| Compound | Space group | Theory | Remark | Enthalpy of mixing ΔH$_{mix}$ from the I4/mmm end members SrMn$_2$Ge$_2$ and SrMn$_2$Si$_2$ [meV atom⁻¹] |
|---|---|---|---|---|
| Sr2Mn4SiGe3 | Amm2 | optB86b-vdW | doubtful: it includes the strain energy of another functional's geometry | 0.717 |